Simulation summary

formula; system; functional; remark; isotropic hyperfine coupling constant a_iso for ¹¹⁵In [MHz]; anisotropic ¹¹⁵In hyperfine interaction constant b (A∥ = a + 2b) [MHz]
bixbyite In2O3; molybdenum–oxygen complex (Mo_{In}–O_{i}), charge 0, spin 1/2, on the In site with 6 O at a mean 2.19 Å, about C1 symmetry, nucleus: In with 6 O at 2.13 to 2.24 Å, 3.42 Å from the atom with the most spin; PBEsol on HSE06 geometries; the isotropic part lacks core polarization; 236; 2.59